bismuth(III) telluride, two-dimensional crystal; HSE06; electron affinity (EA) 4.25 eV
Zr2NC (space group R-3m), (11-20) surface, 6.5 Å film; PW91; E_vac − EF 2.78 eV
Pb3Si5 (space group R3m), (11-20) surface, 6.4 Å film; PBE; electronic density of states near the Fermi level (within about 0.2 eV) 0.198 states/eV per atom
lithium aluminium hydride (110) (space group P4̄3m), 5.7 Å film; r2SCAN (remark: doubtful: it includes the strain energy of another functional's geometry); surface energy per unit area 0.16 J/m²
tungsten mononitride (101̄0) (space group P6₃mc), 7.5 Å film; PBE; E_vac − EF 4.32 eV; vs experiment: WN (phase not stated): work function = 5 eV
WMoGe2Si2 (space group Amm2), (010) surface, 9.3 Å film; PBE; E_vac − EF 4.32 eV
Sc₂LuN₃ (space group P3̄m1); PBEsol; elastic modulus C33 416.7 GPa; elastic modulus C44 160.1 GPa; Poisson's ratio from the Hill-averaged bulk and shear moduli 0.185
AgAu₃ (space group R3̄m), neutral vacant Au site (site 1 of 4), 32-atom cell, Au-rich; MACE-MPA-0 (machine-learned potential); defect formation enthalpy ΔHf 0.40 eV
wurtzite AlN (space group P63mc), (10-10) surface, 8.1 Å film; r2SCAN; E_vac − E_VBM 5.87 eV; vs experiment: AlN (P63mc): ionisation energy = 9.5 eV (air-exposed epitaxial film, unchanged after sputter and anneal, synchrotron ARUPS)
ordered Cd₀.₅Hg₀.₅Te (112̄0) (space group R3m), 7.1 Å film; LDA; surface energy per unit area 0.39 J/m²
BeGeAs2 (space group R3m), (11-20) surface, 3.8 Å film; rev-vdW-DF2; E_vac − E_VBM 5.45 eV
TiTaO4 (space group I41md); PBEsol; net magnetization 0.13 Bohr magnetons per atom